Simulation summary

Within DD-r2SCAN, the Ta_i defect in monoclinic HfO2 (total spin moment of 1 μB in the -2 charge state and 0 μB in the -3 charge state) (remark: one charge is never the lowest (negative U); such values missed their lab check) is found to have a vertical optical transition energy for electron ionization at q = -3 of 1.21 eV.